Calculated properties

| crystal | symmetry | system | theory | result |
|---|---|---|---|---|
| fcc cobalt | - | (001) facet, 12.3 Å film | GGA-PBE | density of electronic states g(E) within roughly 0.2 eV on either side of the Fermi level 1.179 states/eV per atom; spin polarization near the Fermi level -74.35 %; maximum site-projected spin moment 1.917 μ_B |
| Nb2AsP | Imm2 | (100) surface, 6.7 Å film | PW91 | density of electronic states g(E) within roughly 0.2 eV on either side of the Fermi level 0.652 states/eV per atom |
| IrRhZnGe | F-43m | - | PW91 | density of electronic states g(E) within roughly 0.2 eV on either side of the Fermi level 0.454 states/eV per atom; mean Fermi velocity ⟨v$_F$⟩ 3.635 10⁵ m/s |
| Ru$_2$Si | Pnma | (001) facet, 11.1 Å film | GGA-PBE | density of electronic states g(E) within roughly 0.2 eV on either side of the Fermi level 0.825 states/eV per atom |
| ordered HgS$_{0.5}$Te$_{0.5}$ | R3m | - | GGA-PBEsol | density of electronic states g(E) within roughly 0.2 eV on either side of the Fermi level 0.093 states/eV per atom |
| VMoN$_2$ | P6$_3$/mmc | - | AM05 | density of electronic states g(E) within roughly 0.2 eV on either side of the Fermi level 0.426 states/eV per atom |
| NiZnAl$_4$ | I422 | (100) facet, 9.1 Å film | r²SCAN | density of electronic states g(E) within roughly 0.2 eV on either side of the Fermi level 0.387 states/eV per atom |
| Ca | - | (110) film, about 10 Å thick, with La for the outermost Ca | GGA-PBE | density of electronic states g(E) within roughly 0.2 eV on either side of the Fermi level 2.300 states/eV per atom |